Computed values

With r²SCAN, we obtain for BaAg6O4(1 1 1) surface (Pnna, no. 52) (remark: may be polar) a surface energy per unit area of 0.75 J/m2.